Simulation summary

compound	system	method	effective coordination number (ECN) of Tb	mean bond length around Tb [angstrom]	effective coordination number (ECN) of Hf	mean bond length around Hf [angstrom]	effective coordination number (ECN) of Zr	mean bond length around Zr [angstrom]
polar orthorhombic (Pca21) Hf0.5Zr0.5O2 with Tb on 6.25% of the cation sites and compensating vacancies on 1.56% of the O sites	stress-free, one quasi-random Hf15Zr15Tb2O63 cell	r2SCAN+rVV10	6.4	2.281	6.7	2.131	6.6	2.142